Calculated properties

ordered In$_{0.75}$Al$_{0.25}$Sb (space group P2/m, No. 10), +3.6% [100]/[010] shear strain
functional: DFT-PBEsol
density of states within about 0.2 eV of the Fermi level: 0.594 states/eV per atom
energy relative to the unstrained cell: 2.542 meV/atom
shear stress: 0.806 GPa

Al$_3$CoW$_2$ (space group R$\bar{3}$m, No. 166), -3% biaxial strain parallel to (0001)
functional: LAK
density of states within about 0.2 eV of the Fermi level: 0.261 states/eV per atom

Fe$_3$Cr (space group P6$_3$/mmc, No. 194)
functional: v2-sregTM
remark: doubtful
density of states within about 0.2 eV of the Fermi level: 0.958 states/eV per atom
spin polarisation near the Fermi level: -29.67 %
largest spin moment on one atom: 1.092 μB

MoZrN$_2$ (space group P4/mmm, No. 123)
functional: DFT (LDA)
density of states within about 0.2 eV of the Fermi level: 0.639 states/eV per atom